DFT results

[revTPSS] CdMoHf₂ [P4/mmm, no. 123]: cell volume per atom = 19.3 Å^3/atom
[SOGGA] Ba₄SrCaN₂Bi₂ [Cmmm, no. 65] (remark: without LO-TO splitting): highest-frequency Γ mode without LO–TO splitting = 323 1/cm
[DFT-PBEsol] Ru₂La₂MgLiSi₄ [C222, no. 21]: ΔHf = -0.56 eV/atom
[DFT-PBEsol] LuCsCl₂Br₂ [R3m, no. 160], at 1.5 GPa (remark: doubtful): harmonic average of the effective mass of holes over crystal directions = 1.725 m_0